Simulation summary

We ran LDA on ordered In0.5Al0.5N (space group Cm) (uniaxially strained by -1.5% along [100]) and found that its reciprocal of the direction-averaged inverse hole effective mass is 0.427 m₀, its strain energy is 2.090 meV/atom and its σ_uniaxial (tensile > 0) is -3.315 GPa.
We ran HSE06@PBE on TaLiO3 (space group P4/mbm) and found that its theoretical band gap is 4.23 eV. In the lab, TaLiO3 (R3c) shows a band gap of 4.8 eV.